Compound, Space group, Case, Functional, Remark, Result
C3Si2Ti, "P3m1, No. 156", -, vdW-DF3-opt1, -, hole mass (harmonic mean over directions) 0.746 m_e
Bi2PbPo4, "R-3m, No. 166", "2D form, 1-layer", r2SCAN+rVV10, -, hole mass (harmonic mean over directions) 0.233 m_e
S6SeTeZn8, "Pm, No. 6", -, GGA-PBEsol, -, hole mass (harmonic mean over directions) 0.306 m_e; median energy of the optical transitions 5.662 eV; energy of mixing from Zn4S3Te and Zn4S3Se in the R3m structure 1.152 meV/atom
Ga5InSe5Te, "Cm, No. 8", -, rev-vdW-DF2, -, hole mass (harmonic mean over directions) 0.145 m_e
AlGaSe3, "R3c, No. 161", -, r²SCAN, -, hole mass (harmonic mean over directions) 0.482 m_e
CdCl2, Fdd2, -, GGA-PBEsol, -, hole mass (harmonic mean over directions) 1.253 m_e
AlCsSe2, "C2/c, No. 15", -, MVS, -, hole mass (harmonic mean over directions) 1.644 m_e
In2SeTe, "P-3m1, No. 164", "2D form, 1-layer", LDA, -, hole mass (harmonic mean over directions) 0.220 m_e
Bi2Se2Te, "R3m, No. 160", "2D form, 1-layer", rVV10, -, hole mass (harmonic mean over directions) 0.471 m_e
Sr2SbBr, I41/amd, -, r²SCAN, -, hole mass (harmonic mean over directions) 0.472 m_e
FMoO4Sc, "C2/m, No. 12", -, r2SCAN+D3(BJ), doubtful: it relaxed to a cell whose proportions differ from the given one's by over 8%, hole mass (harmonic mean over directions) 3.458 m_e
BiK2LaSe4, "P2/m, No. 10", -, HSE, doubtful, hole mass (harmonic mean over directions) 0.809 m_e
Mg2Hg4SeS5, P1, -, GGA-PBEsol, -, hole mass (harmonic mean over directions) 0.167 m_e; shear modulus (Hill average) 15.87 GPa; Young's modulus (Hill average) 43.59 GPa; highest zone-centre vibration of the computed cell 344.1 cm⁻¹; energy of mixing from MgHg2S3 and MgHg2Se3 in the Cm structure 5.714 meV/atom; Poisson's ratio (Hill average) 0.373
Cl3Hg8IN4, "P-3m1, No. 164", -, r²SCAN, -, hole mass (harmonic mean over directions) 0.692 m_e
InMgRhZr, "F-43m, No. 216", -, GGA-PBEsol, -, hole mass (harmonic mean over directions) 0.777 m_e; shear modulus (Hill average) 48.49 GPa; Young's modulus (Hill average) 129.0 GPa; elastic constant C11 154.0 GPa; elastic constant C12 113.2 GPa
RbVN2, I-42d, -, HSE, doubtful, hole mass (harmonic mean over directions) 0.418 m_e
RbKCa2Sb2, P4mm, -, r²SCAN, -, hole mass (harmonic mean over directions) 2.737 m_e
FrAsH, C2/m, -, r2SCAN+SOC, -, hole mass (harmonic mean over directions) 0.653 m_e
AuRbTe2Zn, "Cmme, No. 67", -, HSE, -, hole mass (harmonic mean over directions) 0.553 m_e
K2CuIrH6, P-3m1, -, LDA, doubtful, hole mass (harmonic mean over directions) 1.552 m_e
beryllium selenide, "P-3m1, No. 164", -, r2SCAN+D3(BJ), -, hole mass (harmonic mean over directions) 0.488 m_e; shear modulus (Hill average) 21.81 GPa; Young's modulus (Hill average) 54.78 GPa; elastic constant C11 144.7 GPa; elastic constant C12 38.20 GPa; elastic constant C13 4.75 GPa
Ba2SiTe4, "Ama2, No. 40", -, r²SCAN, doubtful, hole mass (harmonic mean over directions) 1.396 m_e
Ca2MoWO8, P2/c, -, r²SCAN, -, hole mass (harmonic mean over directions) 2.194 m_e
Cs3RbPd2H8, P-4, -, HSE, doubtful, hole mass (harmonic mean over directions) 8.566 m_e